DFT results

With PBEsol, we obtain for Zn4SnGeO8 (space group F-43m) a modulus of rigidity (Hill average) of 53.05 GPa, a modulus of elasticity (Hill average) of 144.4 GPa, an elastic tensor component C11 of 219.3 GPa, an elastic tensor component C12 of 150.5 GPa and an elastic tensor component C44 of 70.94 GPa.
Calculations on K2PbSnSb2 (space group P3m1) with PET-OMat-S (machine-learned potential) yield a modulus of rigidity (Hill average) of 10.72 GPa, a modulus of elasticity (Hill average) of 27.06 GPa, an elastic tensor component C11 of 36.40 GPa, an elastic tensor component C12 of 12.79 GPa, an elastic tensor component C13 of 12.13 GPa and an elastic tensor component C33 of 26.07 GPa.
Calculations on NaScCu2Cl6 (space group R-3) with MACE-MPA-0 (machine-learned potential) yield a modulus of rigidity (Hill average) of 9.41 GPa, a modulus of elasticity (Hill average) of 24.69 GPa, a highest phonon frequency at q = 0 for the cell used in the calculation of 274.2 cm⁻¹, a Hill-averaged Poisson ratio of 0.311, a longitudinal wave velocity of the polycrystalline aggregate of 3.532 km/s and a speed of sound (shear waves, polycrystal) of 1.849 km/s.
With PET-MAD-S 1.6 (machine-learned potential), we obtain for CuGaSiSe4 (space group I-4) a modulus of rigidity (Hill average) of 26.01 GPa, a modulus of elasticity (Hill average) of 65.11 GPa, an elastic tensor component C11 of 66.30 GPa, an elastic tensor component C12 of 23.49 GPa, an elastic tensor component C13 of 37.40 GPa and an elastic tensor component C33 of 67.29 GPa.
Calculations on BaPt2Li4 (space group I4/mmm) with MACE-MPA-0 (machine-learned potential) (remark: doubtful: the cell is unstable against strain in DFT) yield a modulus of rigidity (Hill average) of 11.11 GPa, a modulus of elasticity (Hill average) of 31.25 GPa, an elastic tensor component C11 of 66.52 GPa, an elastic tensor component C12 of 64.72 GPa, an elastic tensor component C13 of 28.78 GPa and an elastic tensor component C33 of 123.5 GPa.
With SevenNet-l3i5 (machine-learned potential), we obtain for TaNbMo2 (space group Fm-3m) a modulus of rigidity (Hill average) of 44.10 GPa, a modulus of elasticity (Hill average) of 124.1 GPa, a structural energy difference relative to the P4/mmm form of 1.15 meV/atom, a Hill-averaged Poisson ratio of 0.407, a longitudinal wave velocity of the polycrystalline aggregate of 4.971 km/s and a speed of sound (shear waves, polycrystal) of 1.970 km/s.
Calculations on MgZr3Ti2 (space group P4/mmm) with EAM (force field) yield a modulus of rigidity (Hill average) of 33.60 GPa, a modulus of elasticity (Hill average) of 90.89 GPa, an elastic tensor component C11 of 165.8 GPa, an elastic tensor component C12 of 56.50 GPa, an elastic tensor component C13 of 90.61 GPa and an elastic tensor component C33 of 119.5 GPa.
With PBEsol, we obtain for In6N2P3As (space group P3m1) a modulus of rigidity (Hill average) of 29.97 GPa, a modulus of elasticity (Hill average) of 79.27 GPa, an elastic tensor component C11 of 114.5 GPa, an elastic tensor component C12 of 51.95 GPa, an elastic tensor component C13 of 48.28 GPa and an elastic tensor component C33 of 145.6 GPa.
Calculations on Zr2Ge (space group I4/mcm) with MACE-MPA-0 (machine-learned potential) yield a modulus of rigidity (Hill average) of 74.23 GPa, a modulus of elasticity (Hill average) of 183.1 GPa, an elastic tensor component C11 of 202.7 GPa, an elastic tensor component C12 of 71.77 GPa, an elastic tensor component C13 of 73.78 GPa and an elastic tensor component C33 of 186.8 GPa.
With PBEsol, we obtain for Sn2Si5Ge (space group Pm) a modulus of rigidity (Hill average) of 44.70 GPa, a modulus of elasticity (Hill average) of 111.3 GPa, a highest phonon frequency at q = 0 for the cell used in the calculation of 466.3 cm⁻¹, an excess enthalpy over a mechanical mixture of Pmn21 SnGe3 and Pmn21 SnSi3 of 5.719 meV/atom, a Hill-averaged Poisson ratio of 0.245 and an empirical Vickers hardness estimate of 6.749 GPa.
With rev-vdW-DF2, we obtain for CuAgCdSnS2Te2 (space group C2) a modulus of rigidity (Hill average) of 14.26 GPa, a modulus of elasticity (Hill average) of 38.82 GPa, a Hill-averaged Poisson ratio of 0.361, a longitudinal wave velocity of the polycrystalline aggregate of 3.501 km/s, a speed of sound (shear waves, polycrystal) of 1.632 km/s and a Debye temperature (elastic) of 180.2 K.
With SOGGA, we obtain for InGa3P2Sb2 (space group R3m) a modulus of rigidity (Hill average) of 31.71 GPa, a modulus of elasticity (Hill average) of 81.07 GPa, an elastic tensor component C11 of 106.4 GPa, an elastic tensor component C12 of 37.46 GPa, an elastic tensor component C13 of 32.75 GPa and an elastic tensor component C33 of 131.3 GPa.
With MACE-MPA-0 (machine-learned potential), we obtain for LuNbAl4 (space group F-43m) a modulus of rigidity (Hill average) of 85.52 GPa, a modulus of elasticity (Hill average) of 211.2 GPa, an elastic tensor component C11 of 239.4 GPa, an elastic tensor component C12 of 79.54 GPa, an elastic tensor component C44 of 89.47 GPa and a Hill-averaged Poisson ratio of 0.235.
With SevenNet-0 (machine-learned potential), we obtain for SrCaF2Br2 (space group P-1) a modulus of rigidity (Hill average) of 8.72 GPa, a modulus of elasticity (Hill average) of 23.11 GPa, a Hill-averaged Poisson ratio of 0.325, a longitudinal wave velocity of the polycrystalline aggregate of 3.178 km/s, a speed of sound (shear waves, polycrystal) of 1.617 km/s and a Debye temperature (elastic) of 179.8 K.
With SevenNet-l3i5+D3(BJ) (machine-learned potential), we obtain for Zn6S2Te3Se (space group P1) a modulus of rigidity (Hill average) of 20.15 GPa, a modulus of elasticity (Hill average) of 54.55 GPa, a Hill-averaged Poisson ratio of 0.354, a longitudinal wave velocity of the polycrystalline aggregate of 4.118 km/s, a speed of sound (shear waves, polycrystal) of 1.958 km/s and a Debye temperature (elastic) of 226.8 K.
Calculations on HfTiNiW3 (space group R3m) with PET-OMat-S (machine-learned potential) yield a modulus of rigidity (Hill average) of 70.70 GPa, a modulus of elasticity (Hill average) of 189.5 GPa, a highest phonon frequency at q = 0 for the cell used in the calculation of 288.7 cm⁻¹, an excess enthalpy over a mechanical mixture of F-43m HfTiNi4 and F-43m HfTiW4 of 103.4 meV/atom, a Hill-averaged Poisson ratio of 0.340 and a longitudinal wave velocity of the polycrystalline aggregate of 4.598 km/s.